Calculated properties

crystal & case & functional & remark & result \\
\hline
unsupported (10$\bar{1}$0) nanosheet of 8 cation layers taken from the wurtzite polymorph of ZnO (P6_3mc) & adsorbate-free & one-shot HSE06 on r2SCAN+rVV10 orbitals and geometries & this method missed its lab check; the k-mesh can miss a band edge & ionisation energy I from bulk E$_{v}$ (mean of top and bottom faces) 7.32 eV \\
a free-standing (001) film of 6 cation layers cut from polar orthorhombic (Pca21) HfO2 & polar axis c, 1×2 cell, with 2 × (OH⁻ added on the positive face and H⁺ added on the negative face), doped with 2 Sc for Hf and 1 O vacancy per 52 Å² cell, dopants in the outermost cation layer at the polarization's positive face & r2SCAN+rVV10 & not checked against measurements; sensitive to the arrangement of H; the k-mesh can miss a band edge & ionization energy (IE) of the surface toward which the polarization points 6.65 eV; E$_{vac}$ − E$_{VBM}$ at the negative polar surface 5.64 eV; EA of the positively polarized surface 2.66 eV; EA (negative polar face) 1.65 eV; calculated bandgap (counting any surface states) 3.99 eV \\
unsupported (001) thin film of brookite-phase TiO$_{2}$ with 6 cation layers & Miller indices referred to a 9.2 × 5.4 × 5.1 Å cell, under -2% biaxial strain, clean surfaces & one-shot HSE06 on r2SCAN+rVV10 orbitals and geometries & not checked against measurements; the k-mesh can miss a band edge & energy from the valence band maximum to the vacuum level (average of both surfaces) 7.93 eV \\
T-phase (P42/nmc) ZrO$_{2}$ (112) film with 8 layers of metal ions and vacuum on both sides & Miller indices referred to a 3.6 × 3.6 × 5.2 Å cell, under +1.5% biaxial strain, clean surfaces & r2SCAN+rVV10 & the same calculation in HSE06 missed its lab check; it may have no barrier to the lower form; only metastable; the k-mesh can miss a band edge & ionisation energy I from bulk E$_{v}$ (mean of top and bottom faces) 7.01 eV \\